- F-terminated amorphous Al2O3 (7.2 F nm⁻²), surface Al atom (bonded to F and 3 O; 1.6 Å below the adsorbate-free surface's top heavy atom) beside intact adsorbed AlCl3, coverage 0.90 per nm²: r²SCAN ΔSCF on r²SCAN+rVV10 geometries (remark: its lab check passed, but had no case like this; one small patch, and a learned potential made the glass; the surface is metastable, as it has a lower form; a bond of the surface opens) Al 2p3/2 binding energy shift relative to the substrate peak -0.18 eV, initial-state contribution to the Al 2p3/2 core-level shift relative to the substrate peak -0.58 eV, relaxation contribution to the Al 2p3/2 chemical shift with respect to the substrate peak 0.40 eV